DFT results

With RPBE, we obtain for interphase-boundary diffusion of S along coincidence-matched Cu(111)/Ta-terminated WC-prototype TaN(0001) (periodic interface cell with 4:3 surface cells, 30° between the lattices, TaN strain -0.6% × -0.6%) (remark: the same calculation in r2SCAN missed its lab check; an idealized interface; may depend on the cell's width) a diffusion barrier of the S_CuV_Cu pair along [-101] of 0.63 eV and a diffusion barrier of the S_CuV_Cu pair along [1-21] of 0.63 eV.